{"compound": "Hf3VGa2N2", "space_group": "P3m1", "method": "r2SCAN", "average Bader charge of Hf [e]": 1.55, "average Bader charge of V [e]": 1.22, "average Bader charge of Ga [e]": -1.00, "average Bader charge of N [e]": -1.93}
{"compound": "Y6N5", "space_group": "C2/m", "method": "r2SCAN", "average Bader charge of Y [e]": 1.79, "average Bader charge of N [e]": -2.01}
{"compound": "Ca3Au4Ga4", "space_group": "Immm", "method": "r2SCAN", "average Bader charge of Ca [e]": 1.42, "average Bader charge of Au [e]": -1.28, "average Bader charge of Ga [e]": 0.21}
{"compound": "Na4UO5", "space_group": "I4/m", "method": "r2SCAN", "average Bader charge of Na [e]": 0.87, "average Bader charge of U [e]": 2.89, "average Bader charge of O [e]": -1.27}
{"compound": "TlAgBiBr6", "space_group": "P-31c", "method": "r²SCAN+rVV10", "average Bader charge of Tl [e]": 0.84, "average Bader charge of Ag [e]": 0.59, "average Bader charge of Bi [e]": 1.52, "average Bader charge of Br [e]": -0.49}
{"compound": "GdScH2Br4", "space_group": "P-6m2", "method": "r²SCAN+rVV10", "average Bader charge of Gd [e]": 1.87, "average Bader charge of Sc [e]": 1.87, "average Bader charge of H [e]": -0.59, "average Bader charge of Br [e]": -0.64}
{"compound": "YCuC", "space_group": "C2/m", "method": "r2SCAN", "average Bader charge of Y [e]": 1.75, "average Bader charge of Cu [e]": -0.57, "average Bader charge of C [e]": -1.17}
{"compound": "Cm2Cu2I", "space_group": "P-6m2", "method": "r²SCAN+rVV10", "average Bader charge of Cm [e]": 1.28, "average Bader charge of Cu [e]": -0.88, "average Bader charge of I [e]": -0.81}
{"compound": "NbRhPt4", "space_group": "Cmmm", "method": "r2SCAN", "average Bader charge of Nb [e]": 1.72, "average Bader charge of Rh [e]": -0.15, "average Bader charge of Pt [e]": -0.39}
{"compound": "RbAg2Sc3Te6", "space_group": "C2/m", "method": "r²SCAN+rVV10", "average Bader charge of Rb [e]": 0.84, "average Bader charge of Ag [e]": 0.07, "average Bader charge of Sc [e]": 1.69, "average Bader charge of Te [e]": -1.01}
{"compound": "BaO3", "space_group": "Aea2", "method": "r2SCAN", "average Bader charge of Ba [e]": 1.64, "average Bader charge of O [e]": -0.55}
{"compound": "SrCa2Pd", "space_group": "Pnma", "method": "r2SCAN", "average Bader charge of Sr [e]": 1.06, "average Bader charge of Ca [e]": 0.89, "average Bader charge of Pd [e]": -2.84}
{"compound": "Ti6RhZn5", "space_group": "Immm", "method": "r2SCAN", "average Bader charge of Ti [e]": 1.18, "average Bader charge of Rh [e]": -1.96, "average Bader charge of Zn [e]": -1.02}
{"compound": "sodium hexachloroplumbate", "space_group": "R-3", "method": "r²SCAN+rVV10", "average Bader charge of Na [e]": 0.88, "average Bader charge of Pb [e]": 1.75, "average Bader charge of Cl [e]": -0.59}
{"compound": "CaLaGa3OS6", "space_group": "P21", "method": "r2SCAN", "average Bader charge of Ca [e]": 1.59, "average Bader charge of La [e]": 2.04, "average Bader charge of Ga [e]": 1.42, "average Bader charge of O [e]": -1.35, "average Bader charge of S [e]": -1.09}
{"compound": "LaRh2PtB", "space_group": "P4/mmm", "method": "r2SCAN", "average Bader charge of La [e]": 1.57, "average Bader charge of Rh [e]": -0.40, "average Bader charge of Pt [e]": -0.75, "average Bader charge of B [e]": -0.01}